Calculated properties

Calculations on a Si vacancy near the SiO2 interface on both polar faces of 4H-SiC (model 3) (d = 0.6 Å into 4H-SiC at interface 1 (Si face (0001) facing SiO2), bonds to 3 C + 1 O) with r2SCAN meta-GGA (remark: one site in one model; includes a wider rearrangement of the stack; the same calculation in HSE06 missed its lab check) yield a (-2/-3) charge transition level above the VBM of 4H-SiC of 2.59 eV.